Calculated properties

BaTeO4 [P21/c], (001) face, t_film = 6.8 Å by sX-LDA → EA 2.56 eV
L12 TiRh3, rhodium-site copper (CuRh), 1 out of 24 by r²SCAN → density of states N(E) averaged over approximately EF ± 0.4 eV 0.816 states/eV per atom
Ta-Nb compound Ta4Nb5 [I4/mmm], (100) face, t_film = 19.7 Å by r²SCAN+SOC → work function φ 3.60 eV
Fe-Co-Ni compound FeCo6Ni5 [Immm] by r²SCAN → bulk modulus B 212 GPa
MgScPt [Pnma], neutral Sc-on-Mg antisite, 24-atom cell by LDA → density of states N(E) averaged over approximately EF ± 0.4 eV 0.752 states/eV per atom
cubic BAs [F-43m], Pt substituting for B, 1 in 27 by mBEEF (remark: doubtful: it includes the strain energy of another functional's geometry) → substitution energy 2.38 eV
Ba-Au compound Ba4Au3, (10-11)-oriented film, about 9 Å thick, with lanthanum in place of the outermost barium by BLYP → work function φ 1.08 eV
titanium zinc indium oxide (Ti4ZnInO2) [P-6m2], neutral titanium on the indium site (TiIn), 32-atom supercell, elemental reference states by SevenNet-l3i5 (machine-learned potential) → E_f -0.64 eV
Hf-Zr-Sn compound HfZrSn [Pnma], (010) face, t_film = 9.6 Å by HISS+SOC → computed electronic band gap 0.00 eV
barium silver tin arsenide (Ba2Ag4SnAs3) [P-4m2] by GGA-PBEsol (remark: doubtful) → density of states N(E) averaged over approximately EF ± 0.4 eV 0.336 states/eV per atom
palladium germanide (Pd7Ge) [Fm-3m], germanium-site tin (SnGe), 1 out of 4 by r²SCAN → density of states N(E) averaged over approximately EF ± 0.4 eV 1.089 states/eV per atom
PtAu2 [I4/mmm], Ni substituting for Pt, 1 in 9 by r²SCAN → density of states N(E) averaged over approximately EF ± 0.4 eV 0.513 states/eV per atom
zirconium tantalum niobium silicide (Zr4TaNbSi4) [P4/m] by r²SCAN → S-wave velocity of the polycrystalline material 4.007 km s⁻¹, elastic Debye temperature θD 506.5 K
hexagonal Gd2O3, gadolinium-site sodium (NaGd), with 16.7% sodium by r²SCAN → computed largest energy gap near the Fermi level 3.974 eV, computed HOMO-LUMO gap 0.000 eV; vs expt.: undoped Gd2O3 (bixbyite, Ia-3): band gap 5.3 eV
Cr-Pd-Cu compound CrPd3Cu3, (0001)-oriented film, approximately 11 Å thick, indexed in the ordered unit cell, with Ti on the outermost Cr sites by GGA-PBEsol → magnetic moment 0.30 μ_B/atom
Cs2Mn3Se4 [Ibam], Bi substituting for Mn (site 1 of 2), 1 in 12 by r²SCAN+rVV10 (remark: not the ground state) → total spin moment per cell 54 μB, largest atomic spin magnetic moment 4.530 μB
PdSnSe4 [C2/m], neutral Sn vacancy, 36-atom cell, from the pure elements by PET-MAD-S 1.6+D3(BJ) (machine-learned potential) → E_f 3.01 eV
CdCoOS, (100)-oriented film, approximately 11 Å thick, indexed in the ordered unit cell, with Pb on the outermost Cd sites by BEEF-vdW (remark: doubtful: the cells may differ in a second way, such as a distortion that only some of them made, so their differences needn't come from the stated change) → work function φ 4.63 eV
calcium aluminum silicide (Ca4Al3Si) [Pmm2], neutral aluminum on the silicon site (AlSi), 32-atom supercell, elemental reference states by HSE (remark: doubtful: it includes the strain energy of another functional's geometry) → E_f 0.77 eV
Ta-Nb-Pt compound Ta5Nb4Pt [P4/mmm], (101) face, t_film = 9.6 Å by HSE → work function φ 3.52 eV
CsICl6 [R-3m], (11-20) face, t_film = 10.0 Å by GGA-PBEsol → γ_surf 0.02 J m⁻²
francium sodium aluminum chloride (Fr2NaAlCl6) [Fm-3m], sodium-site calcium (CaNa), 1 out of 4 by HSE → substitution energy 0.84 eV
CaRu4Sn6 [I-42m], (001) surface, 14.7 Å film by r²SCAN → density of states N(E) averaged over approximately EF ± 0.2 eV 0.677 states/eV per atom
Ag-Cu compound Ag7Cu3 [P4mm] by LDA → density of states N(E) averaged over approximately EF ± 0.2 eV 0.278 states/eV per atom
tin sulfide (SnS) [P4/nmm], (001) face, t_film = 17.2 Å by r²SCAN → E_vac − E_VBM 4.65 eV; vs expt.: SnS (Pnma): ionisation energy 4.71 eV (single crystal, 300 K, XPS)
Ag4Al3 [R-3m], (11-20) surface, 4.3 Å film by r²SCAN → average nearest-neighbor distance ⟨dNN⟩ 2.700 angstrom, slab thickness between the outermost nuclei 2.869 angstrom, minimum nearest-neighbour distance 2.641 angstrom
Zr-Pd-Au compound ZrPd14Au [P4/mmm], neutral missing palladium atom (VPd) (site 1 of 5), simulation box of 32 atoms by mTASK → density of states N(E) averaged over approximately EF ± 0.4 eV 1.025 states/eV per atom
As2Se3 [C2/m], arsenic-site titanium (TiAs) (6-fold site), with 8.33% titanium by optB88-vdW (remark: doubtful: a missing or small moment may come from starting with too little spin, or none) → computed HOMO-LUMO gap 0.000 eV
Ga2Al3P2Sb3 [R3m], neutral missing gallium atom (VGa) (site 1 of 2), simulation box of 40 atoms by r²SCAN+D3(BJ) (remark: doubtful: the moment doesn't fit the electron count, so bands are partly filled on this k-mesh) → total spin moment per cell 0.778 μB, largest atomic spin magnetic moment 0.280 μB
Mg-Mn compound Mg15Mn [P-6m2], neutral missing magnesium atom (VMg) (site 5 of 5), simulation box of 48 atoms by BLYP → density of states N(E) averaged over approximately EF ± 0.4 eV 0.474 states/eV per atom, spin polarization near EF -20.38 %, largest atomic spin magnetic moment 3.572 μB
Mg-In-Ga compound MgIn4Ga4 [I4/mmm], (001) face, t_film = 7.1 Å by r²SCAN (remark: doubtful: it includes the strain energy of another functional's geometry) → γ_surf 0.33 J m⁻²
Hf2Nb2S5Te3 [Pm], tellurium-site bismuth (BiTe) (site 3 of 3), 1 out of 6 by HSE06+D3(BJ) (remark: doubtful: the average over energy may be far from the value at the Fermi level itself, and can even change the other way) → density of states N(E) averaged over approximately EF ± 0.4 eV 0.359 states/eV per atom